Calculated properties

According to vdW-DF-C09, Ca2 P1 Rh3 (R-3m, no. 166) has a mean density of states in a window of roughly ±0.4 eV centred on EF of 0.512 states/eV per atom.
According to vdW-DF2, keithconnite (Pd20Te7) has a mean density of states in a window of roughly ±0.4 eV centred on EF of 0.434 states/eV per atom.